Relaxed structures from a DFT study of Cu on Al's site at the Al core of the 30° Shockley partial in AlAs (F-43m)

They can include metastable forms and reference structures, such as a clean host or a free molecule. Learned potentials proposed many of the starting structures, and made any amorphous part.

The defect in the dipole's cell (Al287As288Cu, charge +1, net moment 1 μB), relaxed in r2SCAN:
576
Lattice="21.4726 -19.6914 0.9582 20.3661 19.6914 -0.876 0 0 16.0645" pbc="T T T"
As 12.512 9.413 -0.368
Al 14.845 10.236 -0.261
Al 28.767 10.238 -0.31
As 14.865 12.707 -0.254
As 17.219 6.142 -0.197
As 24.186 6.132 -0.156
Al 19.543 6.952 -0.161
Al 26.494 6.954 -0.21
As 19.513 9.41 -0.186
As 26.463 9.408 -0.226
Al 21.834 10.222 -0.179
As 21.832 12.682 -0.155
Al 17.2 13.517 -0.177
Al 24.147 13.497 -0.182
As 21.946 2.854 -0.068
Al 17.29 3.687 -0.124
Al 24.253 3.675 -0.087
As 17.257 15.983 -0.111
As 24.168 15.956 -0.113
Al 19.594 16.81 -0.073
Al 15.245 0.416 0.049
As 12.998 -0.46 0.13
As 19.767 -0.416 0.066
As 26.733 -0.423 0.085
Al 22.077 0.399 0.06
As 17.593 -3.688 0.205
As 24.581 -3.698 0.219
Al 19.905 -2.871 0.177
Al 13.018 -2.923 0.281
Al 26.902 -2.877 0.254
As 29.334 -6.966 0.399
As 31.672 -3.62 0.401
Al 10.744 -6.306 0.461
Al 31.66 -6.104 0.492
As 10.78 -3.895 0.467
As 8.401 -7.013 0.591
Al 6.101 -2.904 0.704
Al 34.023 -2.847 0.78
As 6.147 -0.431 0.843
Al 3.907 0.442 0.942
As 41.221 -0.414 1.014
Al 38.909 0.42 1.04
As 34.22 -0.381 1.096
As 4.235 2.884 1.195
Al 6.596 3.683 1.268
Al 34.553 3.767 1.436
As 6.652 6.143 1.373
As 34.584 6.21 1.493
Al 8.999 6.927 1.559
Al 11.344 10.253 1.618
As 11.442 2.817 1.668
As 32.236 3.043 1.657
As 13.707 6.137 1.716
Al 29.951 7.012 1.666
As 29.939 9.455 1.681
As 9.596 -0.615 1.753
Al 13.766 3.678 1.792
As 27.661 6.148 1.793
Al 16.038 6.957 1.794
As 16.018 9.42 1.76
As 22.993 9.404 1.828
Al 18.347 10.233 1.815
Al 25.306 10.219 1.79
As 18.357 12.696 1.835
As 25.298 12.675 1.812
As 18.463 2.861 1.909
As 25.417 2.856 1.93
Al 20.781 3.676 1.929
Al 27.711 3.691 1.856
As 20.71 6.132 1.857
Al 23.026 6.947 1.851
Al 20.682 13.512 1.858
As 20.73 15.974 1.929
Al 23.052 16.805 1.917
Al 21.066 -15.987 2.14
As 16.315 -0.414 2.113
As 23.256 -0.425 2.08
As 30.102 -0.432 2.075
Al 11.787 0.403 2.057
Al 18.621 0.409 2.076
Al 25.555 0.402 2.066
Al 32.244 0.669 2.084
As 18.742 -16.815 2.163
As 21.138 -13.528 2.232
Al 23.463 -12.71 2.247
As 21.081 -3.692 2.195
Al 16.442 -2.87 2.216
Al 23.397 -2.88 2.207
Al 16.529 -12.682 2.288
As 16.53 -10.23 2.323
As 23.488 -10.249 2.282
Al 18.845 -9.418 2.28
Al 25.817 -9.437 2.331
As 18.822 -6.962 2.269
As 25.81 -6.974 2.309
Al 14.182 -6.163 2.348
Al 21.139 -6.149 2.257
As 14.143 -3.704 2.309
As 28.1 -3.695 2.302
Al 28.138 -6.158 2.383
Al 9.564 -3.016 2.393
Al 30.429 -2.866 2.356
As 30.493 -10.286 2.477
Al 11.893 -9.447 2.458
As 11.881 -7 2.493
As 32.835 -6.958 2.526
Al 7.24 -6.21 2.612
Al 35.176 -6.165 2.709
As 7.253 -3.758 2.663
Al 7.498 0.414 2.729
As 35.229 -3.697 2.772
Al 37.585 -2.89 2.869
As 2.818 -0.421 2.949
Al 0.521 0.421 2.987
As 37.802 -0.431 3.055
Al 35.528 0.416 3.088
As 7.819 2.822 3.261
As 35.672 2.877 3.403
Al 33.435 7.004 3.526
Al 10.189 3.588 3.608
As 10.181 6.072 3.596
As 12.511 9.412 3.65
Al 31.109 3.837 3.691
As 31.106 6.26 3.673
Al 12.511 6.935 3.702
Al 28.781 10.238 3.709
As 14.947 2.856 3.841
As 17.212 6.135 3.818
Al 26.504 6.959 3.807
As 19.512 9.411 3.826
As 26.472 9.414 3.79
Al 14.845 10.232 3.759
Al 21.834 10.228 3.835
As 14.864 12.701 3.772
Al 17.199 13.51 3.847
Al 24.159 13.51 3.832
As 21.957 2.857 3.95
As 28.869 2.872 3.87
Al 17.278 3.676 3.895
Al 24.263 3.677 3.934
As 24.195 6.134 3.861
Al 19.537 6.95 3.854
As 21.841 12.69 3.856
As 17.252 15.974 3.922
As 24.212 15.976 3.897
Al 19.586 16.803 3.95
As 22.212 -16.811 4.143
As 19.811 -0.417 4.082
As 26.693 -0.431 4.111
Al 15.089 0.408 4.086
Al 22.113 0.403 4.083
Al 28.969 0.411 4.081
Al 17.613 -15.98 4.194
Al 24.547 -15.985 4.164
Al 19.986 -12.7 4.249
As 17.612 -3.694 4.221
As 24.578 -3.699 4.237
Al 19.919 -2.873 4.196
As 12.751 -0.429 4.193
As 17.669 -13.52 4.282
As 24.622 -13.526 4.258
Al 26.957 -12.714 4.329
As 20.001 -10.24 4.285
Al 15.376 -9.424 4.344
Al 22.323 -9.426 4.287
As 15.355 -6.972 4.34
As 22.307 -6.967 4.273
Al 24.631 -6.158 4.304
Al 17.664 -6.149 4.28
Al 12.958 -2.883 4.301
Al 26.9 -2.882 4.281
As 13.069 -10.249 4.434
As 26.992 -10.248 4.352
As 29.339 -6.959 4.414
As 31.697 -3.616 4.419
Al 29.327 -9.437 4.461
Al 10.688 -6.148 4.486
Al 31.67 -6.109 4.506
As 10.645 -3.658 4.498
As 8.395 -6.999 4.609
Al 6.17 -2.899 4.713
Al 34.068 -2.881 4.784
As 6.426 -0.433 4.806
Al 4.083 0.413 4.921
As 34.385 -0.433 5.104
As 41.203 -0.423 5.059
Al 38.915 0.424 5.106
Al 32.237 0.668 5.079
As 4.262 2.869 5.197
Al 6.612 3.673 5.265
Al 34.586 3.771 5.443
As 6.661 6.138 5.377
As 34.594 6.211 5.515
Al 9.003 6.929 5.568
Al 11.345 10.258 5.635
As 11.398 2.787 5.708
As 32.283 3.015 5.66
As 13.695 6.117 5.736
Al 29.96 6.998 5.715
As 29.942 9.444 5.706
Al 13.742 3.652 5.818
As 27.664 6.148 5.814
Al 16.03 6.943 5.811
As 16.017 9.406 5.776
As 22.989 9.405 5.841
Al 18.346 10.223 5.831
Al 25.302 10.216 5.805
As 18.363 12.685 5.85
As 25.29 12.671 5.83
As 18.467 2.862 5.92
Al 20.782 3.678 5.941
Al 27.718 3.694 5.876
As 20.709 6.134 5.87
Al 23.024 6.948 5.864
Al 20.687 13.508 5.871
As 20.741 15.97 5.939
Al 23.061 16.808 5.92
As 25.426 2.855 5.953
As 16.332 -0.42 6.065
As 23.274 -0.421 6.118
As 30.262 -0.38 6.074
Al 18.631 0.409 6.059
Al 25.58 0.402 6.124
As 18.744 -16.81 6.191
Al 21.066 -15.98 6.162
As 21.138 -13.521 6.25
As 21.086 -3.689 6.218
Al 16.442 -2.876 6.215
Al 23.404 -2.877 6.23
Al 16.538 -12.679 6.308
Al 23.462 -12.699 6.265
As 16.534 -10.227 6.346
As 23.491 -10.239 6.298
Al 18.849 -9.415 6.3
Al 25.821 -9.427 6.349
As 18.824 -6.959 6.292
As 25.82 -6.964 6.325
Al 14.186 -6.169 6.348
Al 21.142 -6.146 6.277
As 14.143 -3.713 6.286
As 28.125 -3.677 6.317
Al 11.659 0.389 6.274
Al 11.894 -9.454 6.444
As 11.883 -7.009 6.439
Al 28.15 -6.145 6.4
Al 30.455 -2.834 6.367
As 30.495 -10.283 6.491
As 32.834 -6.952 6.548
Al 7.232 -6.217 6.636
Al 9.535 -3.012 6.629
Al 35.176 -6.163 6.734
As 7.228 -3.771 6.714
As 35.225 -3.691 6.812
Al 37.578 -2.879 6.897
As 2.868 -0.417 6.899
Al 0.574 0.423 6.965
Al 7.363 0.438 6.951
As 37.745 -0.413 7.102
Al 35.46 0.476 7.179
As 9.538 -0.605 7.251
As 7.778 2.857 7.297
As 35.664 2.916 7.444
Al 33.435 7.01 7.55
Al 10.165 3.605 7.638
As 10.172 6.083 7.614
Al 31.146 3.716 7.74
As 31.135 6.174 7.697
Al 12.507 6.937 7.717
As 12.511 9.412 7.664
Al 28.766 10.238 7.719
As 17.217 6.143 7.835
Al 26.493 6.952 7.825
As 19.511 9.411 7.845
As 26.462 9.406 7.804
Al 14.848 10.224 7.772
As 14.873 12.689 7.783
Al 24.145 13.499 7.85
As 14.969 2.858 7.853
As 28.873 2.886 7.898
Al 17.288 3.688 7.908
Al 24.256 3.676 7.949
As 24.185 6.132 7.875
Al 19.541 6.953 7.87
Al 21.831 10.224 7.853
As 21.83 12.683 7.877
Al 17.206 13.506 7.859
As 17.271 15.969 7.929
As 24.166 15.958 7.919
As 21.949 2.855 7.964
Al 19.606 16.805 7.963
As 19.774 -0.414 8.1
As 26.818 -0.411 8.133
Al 15.242 0.416 8.08
Al 22.086 0.4 8.1
Al 29.128 0.459 8.108
As 22.229 -16.81 8.152
Al 17.618 -15.974 8.222
Al 24.561 -15.984 8.169
As 17.595 -3.687 8.238
Al 19.907 -2.869 8.211
As 12.995 -0.46 8.161
As 17.674 -13.515 8.303
As 24.629 -13.525 8.266
Al 19.991 -12.696 8.269
Al 26.965 -12.721 8.339
As 20.008 -10.237 8.303
Al 22.329 -9.421 8.305
As 22.317 -6.961 8.29
Al 17.654 -6.145 8.297
Al 24.642 -6.147 8.32
As 24.599 -3.686 8.252
Al 13.016 -2.923 8.312
Al 26.926 -2.87 8.3
As 26.996 -10.252 8.366
Al 15.367 -9.419 8.363
As 15.34 -6.963 8.359
As 29.341 -6.957 8.432
As 31.688 -3.599 8.446
As 13.051 -10.229 8.452
Al 29.329 -9.436 8.477
Al 10.742 -6.306 8.492
Al 31.667 -6.094 8.527
As 10.778 -3.895 8.498
As 8.4 -7.013 8.62
Al 6.099 -2.902 8.735
Al 34.057 -2.85 8.824
As 6.145 -0.429 8.874
Al 3.906 0.443 8.974
As 41.278 -0.422 9.053
Al 38.985 0.42 9.091
As 34.28 -0.391 9.15
As 4.233 2.885 9.225
Al 6.595 3.683 9.299
As 6.652 6.143 9.405
Al 34.58 3.775 9.508
As 34.596 6.216 9.537
Al 8.998 6.927 9.591
Al 11.343 10.254 9.649
As 11.441 2.817 9.699
As 13.707 6.137 9.748
Al 29.952 7.014 9.696
As 29.938 9.457 9.705
As 9.594 -0.614 9.784
As 32.29 2.991 9.775
Al 13.765 3.678 9.824
As 27.662 6.148 9.824
Al 16.038 6.955 9.829
As 16.018 9.416 9.797
Al 18.347 10.229 9.85
Al 25.304 10.22 9.82
As 25.296 12.676 9.842
As 18.461 2.862 9.939
Al 27.714 3.692 9.917
As 20.707 6.134 9.888
Al 23.024 6.949 9.882
As 22.991 9.406 9.858
As 18.359 12.691 9.873
Al 20.684 13.509 9.894
As 25.422 2.856 9.961
Al 20.779 3.678 9.958
As 20.733 15.971 9.968
Al 23.055 16.803 9.954
As 16.313 -0.413 10.143
As 23.286 -0.419 10.109
Al 11.786 0.403 10.088
Al 18.618 0.41 10.105
Al 25.597 0.402 10.112
As 18.763 -16.812 10.205
Al 21.08 -15.982 10.176
As 21.088 -3.687 10.225
Al 16.442 -2.87 10.248
Al 23.406 -2.874 10.24
As 30.25 -0.385 10.212
As 21.146 -13.523 10.266
Al 16.54 -12.677 10.327
Al 23.47 -12.704 10.28
As 23.494 -10.243 10.314
Al 18.85 -9.413 10.313
As 18.827 -6.958 10.301
As 25.819 -6.965 10.342
Al 21.144 -6.144 10.289
As 14.142 -3.704 10.34
As 28.122 -3.677 10.342
As 16.535 -10.225 10.357
Al 25.822 -9.429 10.364
Al 14.182 -6.162 10.38
Al 28.148 -6.145 10.418
Al 9.562 -3.015 10.424
Al 30.455 -2.844 10.422
Al 32.449 0.642 10.433
As 30.493 -10.286 10.509
Al 11.893 -9.444 10.49
As 11.88 -6.998 10.523
As 32.832 -6.958 10.561
Al 7.238 -6.207 10.641
Al 35.179 -6.18 10.74
As 7.252 -3.756 10.693
As 35.239 -3.722 10.807
Al 7.496 0.414 10.762
Al 37.592 -2.903 10.904
As 2.831 -0.423 10.989
Al 0.539 0.42 11.036
As 37.872 -0.45 11.084
Al 35.618 0.405 11.11
As 7.818 2.822 11.293
As 35.7 2.871 11.459
Al 10.188 3.588 11.64
As 10.181 6.071 11.628
Al 33.432 7.016 11.565
As 31.101 6.281 11.698
Al 12.51 6.935 11.734
As 12.51 9.411 11.681
Al 28.779 10.244 11.734
Al 31.111 3.858 11.763
Al 26.501 6.963 11.837
As 26.47 9.418 11.819
Al 14.843 10.231 11.795
As 14.862 12.699 11.809
As 14.946 2.856 11.873
As 28.872 2.876 11.912
Al 17.278 3.676 11.927
As 17.212 6.134 11.852
As 24.193 6.135 11.889
Al 19.538 6.95 11.887
As 19.513 9.41 11.861
Al 21.834 10.227 11.869
As 21.843 12.689 11.892
Al 17.197 13.507 11.883
Al 24.161 13.509 11.865
As 24.214 15.974 11.933
As 21.953 2.857 11.976
Al 24.258 3.678 11.961
As 17.251 15.969 11.963
Al 19.584 16.801 11.988
As 19.81 -0.417 12.106
Al 15.088 0.409 12.117
Al 22.111 0.404 12.102
As 22.218 -16.812 12.181
Al 17.626 -15.975 12.236
Al 24.551 -15.985 12.199
Al 19.92 -2.872 12.225
As 12.749 -0.428 12.224
As 26.744 -0.415 12.15
Al 29.05 0.415 12.214
As 17.679 -13.515 12.318
As 24.624 -13.526 12.292
Al 19.993 -12.696 12.283
As 20.005 -10.237 12.318
Al 22.326 -9.423 12.319
As 22.31 -6.963 12.305
Al 24.634 -6.153 12.336
Al 17.666 -6.147 12.311
As 17.613 -3.692 12.251
As 24.585 -3.693 12.268
Al 12.958 -2.882 12.333
Al 26.908 -2.869 12.32
Al 26.958 -12.715 12.362
As 26.99 -10.251 12.384
Al 15.378 -9.419 12.377
As 15.357 -6.967 12.371
As 29.334 -6.966 12.448
As 13.07 -10.239 12.465
Al 29.325 -9.44 12.493
Al 10.688 -6.146 12.516
Al 31.661 -6.11 12.542
As 10.644 -3.655 12.529
As 31.681 -3.632 12.472
As 8.394 -6.995 12.637
Al 6.172 -2.9 12.747
Al 34.04 -2.857 12.778
As 6.43 -0.434 12.842
As 34.224 -0.401 12.934
Al 4.087 0.411 12.962
As 41.206 -0.426 13.102
Al 38.915 0.418 13.153
Cu 32.205 0.69 13.179
As 4.264 2.868 13.233
Al 6.613 3.672 13.299
As 6.661 6.136 13.41
Al 34.516 3.776 13.465
As 34.595 6.219 13.543
Al 9.002 6.928 13.601
As 11.398 2.788 13.741
As 32.254 2.976 13.665
Al 29.95 7.02 13.735
As 29.937 9.463 13.733
Al 11.344 10.256 13.667
As 13.695 6.118 13.769
As 27.658 6.157 13.842
Al 16.03 6.944 13.845
As 16.016 9.408 13.811
Al 25.304 10.216 13.837
Al 13.743 3.653 13.851
Al 27.704 3.7 13.901
As 20.71 6.133 13.902
Al 23.026 6.947 13.895
As 22.991 9.403 13.874
Al 18.346 10.224 13.866
As 18.362 12.686 13.886
As 25.292 12.67 13.863
Al 20.687 13.507 13.906
As 18.466 2.862 13.952
As 25.412 2.856 13.979
Al 20.782 3.677 13.972
As 20.74 15.969 13.975
Al 23.061 16.806 13.955
As 16.332 -0.42 14.096
As 23.253 -0.424 14.136
Al 18.63 0.409 14.087
Al 25.555 0.4 14.128
As 18.751 -16.815 14.23
Al 21.069 -15.982 14.2
As 21.082 -3.691 14.248
Al 16.442 -2.875 14.247
As 30.331 -0.374 14.173
As 21.138 -13.524 14.284
Al 16.534 -12.674 14.338
Al 23.461 -12.702 14.299
As 23.488 -10.243 14.331
Al 18.849 -9.414 14.332
As 18.824 -6.958 14.323
Al 21.141 -6.147 14.308
As 14.143 -3.711 14.318
Al 23.398 -2.878 14.257
Al 11.661 0.389 14.307
As 16.535 -10.222 14.377
Al 25.816 -9.434 14.382
As 25.811 -6.973 14.358
Al 14.186 -6.167 14.379
Al 28.138 -6.154 14.432
As 28.11 -3.695 14.351
Al 30.42 -2.796 14.403
As 30.494 -10.286 14.523
Al 11.893 -9.447 14.475
As 11.883 -7.003 14.471
As 32.831 -6.957 14.579
Al 7.234 -6.219 14.669
As 7.231 -3.772 14.748
Al 9.537 -3.012 14.662
Al 35.163 -6.141 14.758
As 35.198 -3.663 14.825
Al 37.552 -2.868 14.919
As 2.862 -0.418 14.937
Al 0.565 0.419 15.008
Al 7.366 0.437 14.985
As 37.642 -0.397 15.099
Al 35.312 0.481 15.093
As 9.541 -0.606 15.286
As 7.78 2.856 15.331
As 35.632 2.905 15.447
As 10.173 6.084 15.647
Al 33.423 7.014 15.569
Al 10.166 3.606 15.671
Al 31.115 3.755 15.666
As 31.114 6.208 15.717
Al 12.508 6.938 15.75
As 14.97 2.859 15.886
As 28.853 2.879 15.911
Al 29.028 0.426 16.038
As 22.229 -16.813 16.19
Al 17.59 -15.984 16.243
Al 24.561 -15.987 16.204
As 17.665 -13.523 16.331
As 24.627 -13.528 16.299
Al 19.982 -12.703 16.3
As 20.002 -10.243 16.335
Al 22.322 -9.428 16.337
As 22.308 -6.969 16.322
Al 17.653 -6.145 16.329
Al 26.964 -12.724 16.372
As 26.992 -10.258 16.398
Al 15.364 -9.418 16.393
As 15.339 -6.962 16.391
Al 24.632 -6.157 16.351
As 13.049 -10.224 16.483
Al 29.326 -9.442 16.509
